Calculated properties

melt-quenched amorphous InGaZnO4 (quench rate 3 K/ps), Ga atom (bonded to 4 O; 3.52 Å from the defect) at an O vacancy (charge +2; the missing O was bonded to 1 In, 1 Ga and 2 Zn; nearest metals Zn at 2.2 Å, In at 2.5 Å, Ga at 2.7 Å, Zn at 3.0 Å and In at 3.5 Å) by r²SCAN (remark: such values missed their lab check; a learned potential made the glass; includes a lasting rearrangement of the glass) -> quadrupole coupling C_Q of ⁷¹Ga 21.2 MHz, field-gradient asymmetry η 0.24